Simulation summary

With r2SCAN+rVV10, we obtain for (cyclopentadienyl)trimethoxohafnium adsorbed on clean Co(0001) (in-plane cell area 0.84 nm²) (remark: crowded by its periodic images) a closest approach of the molecule's Hf to any surface Co atom of 2.64 angstrom, a closest approach of the molecule's O to any surface Co atom of 1.98 angstrom, a percentage elongation of the most stretched Hf-O bond of the adsorbate of 16 % and a total Bader charge of the adsorbed molecule of -0.20 e.